First-principles data

RuOs3Si4(110) slab in Im-3m by r²SCAN => surface energy γ 1.83 J/m²
LaAcO2Te in Pmmn, (021) surface by r²SCAN+rVV10 => surface energy γ 0.88 J/m²
Li4Al8Nb3VN16 in P21, (100) surface by r²SCAN => surface energy γ 1.80 J/m²
AgGaSnSiP4 in I-4, (121) surface by r²SCAN => surface energy γ 0.80 J/m²